DFT results

| formula | space group | system | theory | remark | defect formation energy at mid-gap [eV] |
|---|---|---|---|---|---|
| CuHg2AlSe4 | I-4 | Al vacancy, in the growth that favours it most | r2SCAN+rVV10 with HSE06 band edges | further charges may be stable | 1.82 |
| BaZnPF | No. 129 | O_P center, defect formation energy minimized over growth conditions | r2SCAN with HSE06 band edges | - | 1.65 |